First-principles data

When pyrochlore Y2Ge2O7 (Fd-3m) (+2.4% uniaxial strain along [111], other dimensions held) is calculated with r²SCAN, the conduction-band effective mass is 0.33 m_0.
When tetragonal ZrHf3O8 (No. 115) ((100)-plane biaxial strain: -1%) is calculated with GGA-PBE, the conduction-band effective mass is 1.01 m_0.
We ran rSCAN on Cs2KLiCl4 (P4mm) and found that its conduction-band effective mass is 0.55 m_0.
We ran GGA-PBE on tetragonal TiZrBa2O6 (No. 123) and found that its conduction-band effective mass is 0.65 m_0.
We ran mBJ on SnSi2O6 (C222) and found that its conduction-band effective mass is 0.81 m_0.
When tetragonal lanthanum orthoniobate (No. 115) is calculated with GGA-PBE (remark: doubtful), the conduction-band effective mass is 0.68 m_0.
When pyrochlore Mn2Y2O7 is calculated with GGA-PBEsol, the conduction-band effective mass is 0.85 m_0.
We ran LDA on monoclinic MoWS2Se2 (No. 6) (remark: doubtful) and found that its conduction-band effective mass is 0.56 m_0.
We ran GGA-PBEsol on trigonal Ba3Ga3Si2NbO14 (No. 150) and found that its conduction-band effective mass is 0.90 m_0.
We ran rev-vdW-DF2 on SnZnS2 (R3m) (remark: doubtful) and found that its conduction-band effective mass is 0.46 m_0.
When rhombohedral Al3InP2As2 (No. 160) is calculated with GGA-PBE, the conduction-band effective mass is 0.34 m_0.
We ran r2SCAN+D3(BJ) on orthorhombic Mo2SSe3 (No. 44) ((010)-plane biaxial strain: -1%) and found that its conduction-band effective mass is 0.58 m_0.